First-principles data

At the r2SCAN molecular dynamics level, the recoil ejection of Br from the surface of initially bare Ge(100), with buckled dimers (p(2×2)), then modified (added HBr: 3.1 per nm²) (kick along the outward normal to the Br atom, which has 1 Br-Ge bond to the surface and is outermost, 1.28 nm² cell at 0 K, one trajectory after a recoil of 3.901 eV) shows a greatest force pulling the Br back of 2.01 eV/Å, a rise of the Br at the greatest force of 0.60 Å, an angle of its flight from the normal (as the Br comes clear) of 22 degrees, a kinetic energy of its lateral motion (as the Br comes clear) of 0.07 eV, a kinetic energy of the slab (as the Br comes clear) of 0.17 eV and a largest displacement in the slab (as the Br comes clear) of 0.48 Å. At the r2SCAN molecular dynamics level, the recoil ejection of Br from the surface of pristine Cu(110) after an uptake of 5.6 Br atoms nm⁻² (kick along the outward normal to the Br atom, which has 2 Br-Cu bonds to the surface and is outermost, 0.72 nm² cell at 0 K, one trajectory after a recoil of 3.989 eV) shows a greatest force pulling the Br back of 2.03 eV/Å, a rise of the Br at the greatest force of 0.60 Å, an angle of its flight from the normal (as the Br comes clear) of 0 degrees, a kinetic energy of its lateral motion (as the Br comes clear) of 0.00 eV, a kinetic energy of the slab (as the Br comes clear) of 0.15 eV and a largest displacement in the slab (as the Br comes clear) of 0.25 Å.